Li2Ga2S3O (space group Pc, monoclinic) was studied in DFT (r2SCAN) (remark: doubtful: it includes the strain energy of another functional's geometry), where its excess enthalpy over a mechanical mixture of Pna21 LiGaO2 and Pna21 LiGaS2 equals 32.58 meV per atom.